First-principles data

DFT (LDA) run on RbTlLiMnH₆ (space group P3m1) (remark: doubtful: it includes the strain energy of another functional's geometry) finished: alloy formation enthalpy from the P-3m1 parent compounds Tl₂LiMnH₆ and Rb₂LiMnH₆ = -1.907 meV/atom